First-principles data

Crystal & Symmetry & Case & Theory & Result \\
\hline
ReAu11Bi6Sb12Te6 & P-3 & (10-11) surface & the study of adsorption in HSE06 (starting from r2SCAN's structures) & E$_{ads}$ of COOH (HSE06) -0.69 eV; adsorption energy of COOH relative to that of HCOO at the HSE06 level 0.31 eV; E$_{ads}$ of HCOO (HSE06) -1.00 eV \\
(31-1) monoclinic Au$_{9}$Hf surface & C2/m, monoclinic & - & the study of adsorption in HSE06 (starting from r2SCAN's structures) & E$_{ads}$ of COOH (HSE06) -1.37 eV; adsorption energy of COOH relative to that of HCOO at the HSE06 level 0.88 eV; E$_{ads}$ of HCOO (HSE06) -2.25 eV \\
Sc3Hf6Ti3AsTe23 & P3 & (0001) surface & the study of adsorption in HSE06 (starting from r2SCAN's structures) & E$_{ads}$ of COOH (HSE06) -0.68 eV \\